DFT results

formula & case & functional & remark & result \\
\hline
GeO2 layer on the (001) surface of germanium & O atom (bonded to 1 H at 1.00 Å and 2 Ge at 1.81 to 2.06 Å; bonded to the added H; 1.9 Å into the amorphous GeO2 from the interface) at interstitial H (charge -1; 1.0 Å into the amorphous GeO2 from the interface) in a stack & PBEsol ΔSCF on HSE06 geometries & atoms' shifts narrowly missed their lab check; one small model of the interface; includes a wider rearrangement of the stack; atoms move off their sites; the H stays a proton, with its electrons on the stack's own atoms & ΔEB(O 1s) relative to the same atom in the defect-free system 0.68 eV; initial-state O 1s binding energy shift relative to the same atom in the defect-free structure 0.50 eV; final-state term of ΔEB(O 1s) relative to the same atom in the defect-free model 0.18 eV \\
amorphous In-Zn oxide (In:Zn = 1:3) & O atom (neighbours Zn at 1.89 Å (which has 3 O), Zn at 1.91 Å (4 O), Zn at 1.92 Å (4 O); 2.89 Å from the defect) at an O vacancy holding one H (charge -1; as H on metal; the missing O was bonded to 1 In and 3 Zn; nearest metals Zn at 1.5 Å, Zn at 1.9 Å, In at 2.2 Å, Zn at 2.7 Å and Zn at 2.9 Å) & LAK ΔSCF on r2SCAN geometries & not checked against measurements; a learned potential made the glass; it may ionize in a larger cell; metals trap two of the electrons, and in HSE06 such forms are almost never as stable as charge +1; without the cell's charged background, about 0.2 eV higher per unit of positive charge & EB(O 1s) − ⟨EB(O 1s, defect-free film)⟩ -0.13 eV \\
a-InGaO (In:Ga = 3:1) & O atom (of a hydroxyl; neighbours Ga at 2.11 Å (which has 6 O), In at 2.27 Å (6 O), In at 2.57 Å (6 O); H at 0.974 Å; 0.97 Å from the defect) at interstitial H (charge +1; as a hydroxyl; nearest metals Ga at 2.4 Å, In at 2.6 Å, In at 2.7 Å, In at 2.8 Å and In at 3.1 Å) & HSE06 ΔSCF on r2SCAN geometries & a learned potential made the glass; without the cell's charged background, about 0.2 eV higher per unit of positive charge & EB(O 1s) − ⟨EB(O 1s, defect-free film)⟩ 1.10 eV \\
rutile TiO2 & point defect Cr_{Ti}, charge +2, atom: O with 1 Cr at 1.69 Å and 2 Ti at 2.16 to 2.22 Å, 1.7 Å from the defect & r2SCAN ΔSCF & such values missed their lab check; less sure, as charge may have moved towards the hole & O 1s BE shift vs. pristine crystal 0.73 eV; final-state term of the O 1s CLS (referenced to the defect-free bulk) -0.70 eV \\
amorphous In-Ga-Zn oxide (In:Ga:Zn = 1:4:1) & O atom (neighbours Ga at 1.86 Å (which has 4 O), Ga at 1.90 Å (4 O), Ga at 2.03 Å (5 O); 2.52 Å from the defect) at an O vacancy (charge +2; the missing O was bonded to 1 In and 2 Ga; nearest metals Ga at 2.6 Å, In at 2.6 Å, Ga at 2.8 Å, Ga at 3.0 Å and Ga at 3.2 Å) & HSE06 ΔSCF on r2SCAN geometries & not checked against measurements; a learned potential made the glass; without the cell's charged background, about 0.2 eV higher per unit of positive charge & EB(O 1s) − ⟨EB(O 1s, defect-free film)⟩ 0.55 eV \\
amorphous InGaZnO_x (In/Ga/Zn molar ratio 1/1/2) & O atom (neighbours Zn at 1.96 Å (which has 5 O), Zn at 1.99 Å (3 O), Zn at 2.00 Å (3 O), Zn at 2.00 Å (4 O); 2.54 Å from the defect) at an O vacancy holding one H (charge -1; as H on metal; the missing O was bonded to 2 Ga and 1 Zn; nearest metals Ga at 1.5 Å, Ga at 1.7 Å, Zn at 2.1 Å, Zn at 3.2 Å and Zn at 3.4 Å) & HSE06 ΔSCF on r2SCAN geometries & not checked against measurements; a learned potential made the glass; metals trap two of the electrons, and in HSE06 such forms are almost never as stable as charge +1; without the cell's charged background, about 0.2 eV higher per unit of positive charge & EB(O 1s) − ⟨EB(O 1s, defect-free film)⟩ -0.82 eV \\
amorphous InGaZnO_x (In/Ga/Zn molar ratio 5/1/6) & O atom (of a hydroxyl; neighbours Zn at 1.94 Å (which has 4 O), In at 2.13 Å (3 O); H at 0.979 Å; 0.98 Å from the defect) at interstitial H (charge -1; as a hydroxyl; nearest metals Zn at 2.6 Å, In at 2.7 Å, Ga at 2.8 Å, Zn at 2.8 Å and In at 2.8 Å) & LAK ΔSCF on r2SCAN geometries & a learned potential made the glass; it may ionize in a larger cell; metals trap two of the electrons, and in HSE06 such forms are almost never as stable as charge +1; without the cell's charged background, about 0.2 eV higher per unit of positive charge & EB(O 1s) − ⟨EB(O 1s, defect-free film)⟩ 0.88 eV \\
Al2O3 on In0.5Ga0.5As(001) (As-term.) & O atom (bonded to 3 Al at 1.75 to 1.82 Å; 3.4 Å from the defect's centre; 2.1 Å into the amorphous Al2O3 from the interface) at interstitial H (charge +1; 0.3 Å into the amorphous Al2O3 from the interface) in a stack & PBEsol ΔSCF on HSE06 geometries & atoms' shifts narrowly missed their lab check; one small model of the interface; the alloy is an ordered stand-in; includes a wider rearrangement of the stack & ΔEB(O 1s) relative to the same atom in the defect-free system 0.66 eV; initial-state O 1s binding energy shift relative to the same atom in the defect-free structure 0.72 eV; final-state term of ΔEB(O 1s) relative to the same atom in the defect-free model -0.06 eV \\
bixbyite In2O3(001) capped with amorphous Al2O3 & O atom (bonded to 2 Al at 1.83 to 1.85 Å and 2 In at 2.26 to 2.34 Å; 4.0 Å from the defect's centre; at the interface) at an O vacancy with 2 N in place of 2 O beside it (charge +4; 0.9 Å into the amorphous Al2O3 from the interface) in a stack & PBEsol ΔSCF on HSE06 geometries & atoms' shifts narrowly missed their lab check; one small model of the interface; includes a wider rearrangement of the stack; atoms move off their sites & ΔEB(O 1s) relative to the same atom in the defect-free system 1.49 eV; initial-state O 1s binding energy shift relative to the same atom in the defect-free structure 1.53 eV; final-state term of ΔEB(O 1s) relative to the same atom in the defect-free model -0.04 eV \\
Mo(110) (clean surface) & O atom (bonded to C and Ti, and to 2 Mo of the surface) of intact adsorbed Ti(OiPr)4, surface concentration Γ = 0.65 nm⁻² & PBEsol ΔSCF on r2SCAN+rVV10 geometries & not checked against measurements & core-level O 1s binding-energy shift (relative to O bonded to C and Ti in gaseous Ti(OiPr)4, after adding the adsorbate-free surface's work function) 0.48 eV \\
orthorhombic Hf0.5Zr0.5O2 between TiN(111) electrodes with 5.6 more O per nm² & O atom (bonded to 2 Hf at 2.02 to 2.15 Å and 1 Zr at 2.03 Å; 3.1 Å from the defect's centre; 4.2 Å into the orthorhombic Hf0.5Zr0.5O2 from the electrode's outer plane that the polarization points away from) at Si on Zr's site (3.2 Å into the orthorhombic Hf0.5Zr0.5O2 from the electrode's outer plane that the polarization points away from) in a stack & PBEsol ΔSCF on r2SCAN geometries & atoms' shifts narrowly missed their lab check; one small model of the interface; the oxide has a head-to-head domain wall & ΔEB(O 1s) relative to the same atom in the defect-free system -0.52 eV; initial-state O 1s binding energy shift relative to the same atom in the defect-free structure -0.61 eV; final-state term of ΔEB(O 1s) relative to the same atom in the defect-free model 0.09 eV \\
all-amorphous HfO2-on-SiO2 stack & O atom (bonded to 1 O at 1.45 Å, 1 Si at 1.75 Å and 1 Hf at 2.33 Å; bonded to the added O; 1.7 Å into the amorphous SiO2 from the interface) at interstitial O (charge 0; 2.2 Å into the amorphous SiO2 from the interface) in a stack & HSE06 ΔSCF & atoms' shifts narrowly missed their lab check; one small model of the interface & ΔEB(O 1s) relative to the same atom in the defect-free system 1.58 eV \\
amorphous HfO2 on amorphous InGaZnO4 & O atom (bonded to 1 Zn at 1.91 Å and 2 In at 2.04 to 2.14 Å; 5.2 Å from the defect's centre; 5.3 Å into the amorphous InGaZnO4 from the interface) at a Ga vacancy with added 2 H (charge +2; spin moment 1 μB; 2.3 Å into the amorphous InGaZnO4 from the interface) in a stack & r2SCAN ΔSCF on HSE06 geometries & atoms' shifts narrowly missed their lab check; one small model of the interface; the mean of any spin-split line; includes a wider rearrangement of the stack; atoms move off their sites & O 1s chemical shift from the average binding energy in the bulk-like region of the amorphous InGaZnO4 in the absence of the defect -0.51 eV \\
HfO2 (amorphous, 6.7 surface OH per nm²) & O atom (in C7H12HfNO; bonded to H and Hf, and to Hf of the surface) of the adsorbed product of the step O-Hf(C5H5)(NMe2)2* + H2O → O-Hf(C5H5)(NMe2)(OH)* + HNMe2 (earlier: HfCp(NMe2)3 binds at O-H and loses NMe2 as HNMe2), surface concentration Γ = 0.84 nm⁻² & PBEsol ΔSCF on r2SCAN+rVV10 geometries & not checked against measurements; one small patch, and a learned potential made the glass; the product may have lower forms & O 1s CLS relative to O coordinated to 2 H in an isolated H2O molecule -3.54 eV \\
Si(110) surface with each outermost Si atom capped by one H atom & O atom (in OH; bonded to H, and to Si of the surface; donating an H bond to O; one of 2 alike) of reacted H2O2 (split into 2 × OH (on Si)), surface concentration Γ = 0.80 nm⁻² & PBEsol ΔSCF on r2SCAN+rVV10 geometries & not checked against measurements; other products may be lower & chemical shift ΔEb of the O 1s photoelectron line, referred to O attached to H and a second O in gas-phase H2O2 -4.59 eV \\
amorphous InGaZnO_x (In/Ga/Zn molar ratio 1/3/6) & O atom (neighbours Zn at 1.93 Å (which has 4 O), Zn at 1.96 Å (4 O), Zn at 1.99 Å (4 O), Zn at 2.04 Å (4 O)), pristine structure from quench run 6 & LAK ΔSCF on r2SCAN geometries & not checked against measurements; a learned potential made the glass & EB(O 1s) − ⟨EB(O 1s, defect-free film)⟩ 0.07 eV \\
SiO2 on strained Si0.75Ge0.25(110) lattice-matched in plane to Si & O atom (bonded to 1 H at 0.97 Å and 2 Si at 1.74 to 1.87 Å; bonded to the added H; 1.0 Å into the amorphous SiO2 from the interface) at interstitial H (charge +1; 1.2 Å into the amorphous SiO2 from the interface) in a stack & HSE06 ΔSCF & atoms' shifts narrowly missed their lab check; one small model of the interface & ΔEB(O 1s) relative to the same atom in the defect-free system 3.41 eV \\
Al2O3 layer on the (001) surface of silicon & O atom (bonded to 2 Al at 1.69 to 1.71 Å with an angle of 121°; 3.2 Å from the defect's centre; 2.4 Å into the amorphous Al2O3 from the interface) at a Si dangling bond (backed by two Si and one O) (charge 0; spin moment 1 μB; 0.6 Å into the Si from the interface) in a stack & HSE06 ΔSCF & atoms' shifts narrowly missed their lab check; one small model of the interface; the mean of any spin-split line & ΔEB(O 1s) relative to the same atom in the defect-free system -0.09 eV \\
tetragonal TiSrO3 & Al_{Ti}-H_{i}, charge 0, atom: O with 1 H at 0.97 Å, 1 Al at 1.95 Å, 1 Ti at 2.23 Å and 4 Sr at 2.65 to 3.00 Å, 1.0 Å from the defect & r2SCAN ΔSCF & such values missed their lab check & O 1s XPS chemical shift vs. the equivalent site in the defect-free crystal 2.23 eV; O 1s binding energy minus its site-averaged value in the defect-free lattice 2.24 eV; initial-state component of the oxygen 1s XPS chemical shift, referenced to the same crystallographic site in the defect-free host 1.08 eV; final-state contribution to the O 1s core-level shift relative to the same site in the perfect crystal 1.15 eV \\
α-Al2O3 & Mg_{Al}-Si_{Al}, charge 0, atom: O with 1 Si at 1.84 Å, 2 Al at 1.84 to 1.89 Å and 1 Mg at 2.11 Å, 1.8 Å from the defect & PBEsol ΔSCF on r2SCAN geometries & such values missed their lab check & O 1s BE shift vs. pristine crystal 0.12 eV \\
monoclinic HfO2(001) between TaC(001) electrodes & O atom (bonded to 2 Hf at 1.96 to 1.98 Å with an angle of 107°; 2.3 Å from the defect's centre; 3.4 Å into the monoclinic HfO2(001) from the electrode's outer plane) at an O vacancy (2.1 Å into the monoclinic HfO2(001) from the electrode's outer plane) in a stack & r2SCAN ΔSCF & atoms' shifts narrowly missed their lab check; one small model of the interface; the stack has a lower, rebuilt form; atoms move off their sites; the shift's zero is unsure by a few tenths of an eV & O 1s XPS chemical shift relative to the average binding energy 3–5.5 Å from the metal electrode in defect-free monoclinic HfO2(001) -0.82 eV \\
(101) face of alpha-cristobalite SiO2 carrying 4.9 hydroxyls per square nanometre as single silanols & O atom (in a molecule with no bond to the surface; bonded to C; one of 2 alike) of intact adsorbed RuCpEt(CO)2, surface concentration Γ = 0.61 nm⁻² & HSE06 ΔSCF on r2SCAN+rVV10 geometries & not checked against measurements & core-level O 1s binding-energy shift (relative to O bonded to C in gaseous RuCpEt(CO)2) 0.26 eV \\
amorphous InGaZnO_x (In/Ga/Zn molar ratio 2/1/2) & hydroxyl's O at interstitial H (charge +1) & LAK ΔSCF on r2SCAN geometries & a learned potential made the glass; without the cell's charged background, about 0.2 eV higher per unit of positive charge; some sites aren't minima in HSE06; some sites include a lasting rearrangement of the glass & O 1s core-level binding energy shift relative to the O average in the defect-free film, averaged over the 4 sites bonded to 1 In and 1 Zn 1.40 eV; O 1s core-level binding energy shift relative to the O average in the defect-free film, averaged over the 4 sites bonded to 1 In and 2 Zn 1.99 eV \\
a-GaZnO (Ga:Zn = 1:2) & O atom (of a hydroxyl; neighbours Ga at 1.92 Å (which has 4 O), Zn at 2.12 Å (4 O), Zn at 2.34 Å (5 O); H at 0.974 Å; 0.97 Å from the defect) at interstitial H (charge -1; as a hydroxyl; nearest metals Zn at 2.5 Å, Ga at 2.5 Å, Zn at 2.6 Å, Zn at 2.7 Å and Zn at 3.0 Å) & r2SCAN ΔSCF & a learned potential made the glass; metals trap two of the electrons, and in HSE06 such forms are almost never as stable as charge +1; includes a lasting rearrangement of the glass; without the cell's charged background, about 0.2 eV higher per unit of positive charge & EB(O 1s) − ⟨EB(O 1s, defect-free film)⟩ 1.52 eV \\